First-principles data

* cubic BaMoO$_{3}$(100)/tetragonal hafnium silicate (110) interface: r2SCAN+rVV10 with HSE06 band edges (remark: this method failed a lab check: a barrier's change between two metals on one substrate) electron barrier 2.20 eV, hole barrier 5.09 eV
* a-Dy$_{0.8}$Mg$_{0.2}$O$_{1.4}$/gallium nitride interface: r2SCAN with hybrid band edges (remark: a learned potential made the glass; this method failed a lab check: barrier for electrons; 4f levels left out) electron barrier 1.329 eV
* GaAs0.8125P0.1875/MgS0.8125Se0.1875 on Ge(110): HSE06+SOC hole barrier from the first layer into the second 2.276 eV, theoretical first layer's gap 1.440 eV, theoretical second layer's gap 4.116 eV
* cubic aluminum phosphide (111)A/trigonal AgScSe$_{2}$(0001) interface: r2SCAN+rVV10 with HSE06 band edges valence offset (film less substrate) -0.03 eV, conduction offset (film less substrate) 0.88 eV
* cubic indium arsenide (100)/cubic cadmium sulfide (100) interface, coincidence cell 2: r2SCAN+rVV10 with HSE06 band edges valence offset (film less substrate) 1.10 eV
* V$_{3}$Rh in contact with zinc telluride (001): r2SCAN interface energy 1.37 J/m²
* tetragonal copper zinc germanium sulfide (001)/orthorhombic GeAsSe(001) interface: r2SCAN+rVV10 with HSE06 band edges valence offset (film less substrate) 1.25 eV, conduction offset (film less substrate) 0.64 eV
* calcium oxide (001) (rock salt type)–titanium aluminide (101) interface: r2SCAN+rVV10 (remark: this method failed a lab check: a work of adhesion's change between two substrates) work of separation 1.06 J/m², work of adhesion (at most twice the metal's surface energy) 1.06 J/m², contact angle 119 degrees
* cubic nickel disilicide (111)/monoclinic bismuth tetratitanate (20-1) interface: r2SCAN+rVV10 with HSE06 band edges (remark: this method failed a lab check: a barrier's change between two metals on one substrate) electron barrier 0.55 eV, hole barrier 3.01 eV
* a-Y$_{0.9}$Ba$_{0.1}$O$_{0.88}$N$_{0.38}$/4H-SiC interface: dielectric-dependent PBE0 (remark: a learned potential made the glass) theoretical insulator gap 3.281 eV
* tetragonal tin dioxide (110) on cubic SiGe(110): r2SCAN+rVV10 work of separation 2.27 J/m², shortest distance across 1.68 Å, interface dipole 0.86 eV
* tetragonal HfSiS(001)/cubic beryllium sulfide (100) interface: r2SCAN+rVV10 with HSE06 band edges (remark: this method failed a lab check: a barrier's change between two metals on one substrate) electron barrier 2.55 eV, hole barrier 1.52 eV
* cubic niobium nitride (100) on rhombohedral barium titanate (11-20): r2SCAN+rVV10 (remark: this method failed a lab check: work of separation) work of separation 1.50 J/m²
* Im-3m Ta(110) on R-3m B(10-11): r2SCAN+rVV10 with HSE06 band edges (remark: this method failed a lab check: a barrier's change between two metals on one substrate) electron barrier 1.16 eV, hole barrier 0.89 eV
* Sn substituting for Ge at the NiGe(001)/Ge(001) interface, sheet concentration of 1.03×10¹⁴ atoms/cm²: HSE06 (remark: the Fermi level reaches a band edge; an idealized interface; the same calculation in r2SCAN failed its lab check) electron barrier 0.73 eV, hole barrier 0.01 eV
* cubic platinum(111)/trigonal SrGeTeO$_{6}$(0001) interface: r2SCAN+rVV10 with HSE06 band edges (remark: this method failed a lab check: a barrier's change between two metals on one substrate) electron barrier 4.10 eV, hole barrier 1.15 eV
* a-SiO$_{2}$/largely crystalline HfO$_{2}$ with a dipole layer of mixed oxide, 75% Dy plus 25% Sr: r2SCAN with HSE06's opening (remark: a learned potential made the glass; 4f levels left out) theoretical slab gap 4.885 eV
* tetragonal tungsten disilicide (001)/orthorhombic InGaN$_{2}$(010) [wurtzite (10-10)] interface: r2SCAN+rVV10 with HSE06 band edges (remark: this method failed a lab check: a barrier's change between two metals on one substrate) electron barrier -0.31 eV, hole barrier 1.90 eV
* hexagonal Pt$_{2}$B(0001) on cubic strontium telluride (100): r2SCAN+rVV10 shortest distance across 2.68 Å, interface dipole 2.36 eV
* Im-3m Nb(110) on R-3m Sb2Te3(0001): r2SCAN+rVV10 shortest distance across 2.74 Å, interface dipole 0.12 eV
* hexagonal chromium aluminum carbide (0001)/tetragonal copper gallium telluride (110) interface: r2SCAN+rVV10 with HSE06 band edges (remark: this method failed a lab check: a barrier's change between two metals on one substrate) electron barrier 0.46 eV, hole barrier 0.74 eV
* In$_{x}$Al$_{1-x}$Sb (x = 0.875)/Cd$_{0.625}$Mg$_{0.375}$Se$_{0.125}$Te$_{0.875}$ heterojunction, (110) orientation, at the in-plane lattice constant of InSb: HSE06+SOC (remark: this method failed a lab check: barrier for electrons) electron barrier from the first layer into the second 0.500 eV
* cubic LaPd$_{3}$(111)/trigonal Mg$_{4}$Nb$_{2}$O$_{9}$(0001) interface: r2SCAN+rVV10 with HSE06 band edges (remark: this method failed a lab check: a barrier's change between two metals on one substrate) electron barrier 0.90 eV, hole barrier 4.34 eV
* nickel disilicide in contact with silicon(100), with segregated Zn: r2SCAN interface energy 0.49 J/m²
* monolayer germanium monosulfide stacked on monolayer MgPSe$_{3}$: r2SCAN+rVV10 with HSE06 band edges (remark: this method failed a lab check: barrier for holes) hole barrier from the lower sheet into the upper -1.115 eV
* tantalum carbide in contact with zinc telluride (110): r2SCAN interface energy 1.49 J/m²
* IrSi on ZnTe(001): r2SCAN interface energy 1.44 J/m²
* PbZr$_{x}$Sn$_{1-x}$O$_{3}$ (x = 0.25)/yttrium indium oxide heterojunction, (001) orientation, at the in-plane lattice constant of PbZr$_{0.25}$Sn$_{0.75}$O$_{3}$: a dielectric-dependent hybrid+SOC hole barrier from the first layer into the second 0.493 eV, theoretical first layer's gap 3.789 eV, theoretical second layer's gap 4.675 eV
* cubic HfMo$_{2}$(110) on monoclinic zinc pyrovanadate (021): r2SCAN+rVV10 shortest distance across 2.03 Å, interface dipole -1.71 eV
* a-Y$_{0.6}$Zr$_{0.4}$O$_{1.7}$/InGaP$_{2}$ interface: dielectric-dependent PBE0 (remark: a learned potential made the glass; this method failed its lab check) theoretical insulator gap 5.831 eV
* osmium diboride in contact with 6H-SiC(0001): r2SCAN with HSE06 band edges (remark: this method failed its lab check) electron barrier 1.64 eV, hole barrier 1.27 eV
* rhombohedral PtTe(0001)/hexagonal tungsten disulfide (0001) interface: r2SCAN+rVV10 with HSE06 band edges (remark: this method failed a lab check: a barrier's change between two metals on one substrate) electron barrier 0.95 eV, hole barrier 0.56 eV